{"formula": "ordered Hf0.5Zr0.5O2", "sg": "Pc, no. 7", "case": "substitutional Sr on the Hf site (Sr_Hf), polar orthorhombic phase, Hf and Zr in alternate (001) planes, charge -1, spin 1/2, about C1 symmetry, nucleus: Zr with 7 O at 2.03 to 2.29 Å, 4.01 Å from the atom with the most spin", "xc": "DFT-HSE06", "remark": "this charge is never the stable one", "⁹¹Zr quadrupole coupling constant CQ [MHz]": 23.7, "η": 0.51, "atomic spin population (Voronoi partitioning) [electrons]": 0.009, "s-projected spin magnetization within the atom's PAW sphere [electrons]": 0.002, "p-projected spin magnetization within the atom's PAW sphere [electrons]": 0.003, "d contribution to the site's PAW-sphere spin magnetisation [electrons]": 0.003}
{"formula": "monoclinic ZrO2", "sg": "P21/c", "case": "C on O's site next to Mg on Zr's site, charge -1, spin 1/2, on the O site with 3 Zr at a mean 2.09 Å, about C1 symmetry, nucleus: Zr with 6 O at 2.05 to 2.29 Å and 1 C at 2.61 Å, 2.61 Å from the atom with the most spin", "xc": "r2SCAN on HSE06 geometries", "remark": "this charge is never the stable one; the sign means little, as η is near 1", "⁹¹Zr quadrupole coupling constant CQ [MHz]": -52.7}